[r2SCAN meta-GGA] N_O at the (100) twin boundary in monoclinic HfO2, substituting for O 2.2 Å from the boundary plane, charge state -1, 1 solute per 1.10 nm² (remark: not checked against measurements; no finite-size charge correction): impurity segregation energy with respect to a substitutional lattice site in bulk HfO2 (negative if bound) = 0.51 eV